With r2SCAN, we obtain for InCo2B2 in Cmmm a formation energy per atom of 0.00 eV per atom.
Calculations on CoV5 in P4/mmm with PET-OMat-S (machine-learned potential) yield a formation energy per atom of -0.07 eV per atom.
With r2SCAN, we obtain for Hf3NbGa2N2 in P3m1 a formation energy per atom of -1.10 eV per atom.
With HSE06, we obtain for GaGeAs in R-3m a formation energy per atom of -0.22 eV per atom.
With optPBE-vdW, we obtain for SnHgPb2Se4 in P2/m a formation energy per atom of -0.41 eV per atom.
With SOGGA, we obtain for NbMoCu6 in P4/mmm a formation energy per atom of 0.21 eV per atom.
Calculations on Cs2H2SSe in Pm with rSCAN (remark: doubtful: it includes the strain energy of another functional's geometry) yield a formation energy per atom of -0.87 eV per atom.
Calculations on ordered In0.25Ga0.75As0.5Sb0.5 in R3m with PBEsol yield a formation energy per atom of -0.17 eV per atom.
With r2SCAN+D3(BJ)-ATM, we obtain for Ba4Y3LuO10 in Cm a formation energy per atom of -3.40 eV per atom.
With r2SCAN+SOC, we obtain for ordered Sn0.5Ge0.25Si0.25As in I-42m (remark: doubtful: it includes the strain energy of another functional's geometry) a formation energy per atom of 0.16 eV per atom.
Calculations on YMn2SnSi in Cmcm with PBEsol yield a formation energy per atom of -0.38 eV per atom.
Calculations on ordered SnS1.75Te0.25 in R3m with BLYP yield a formation energy per atom of -0.22 eV per atom.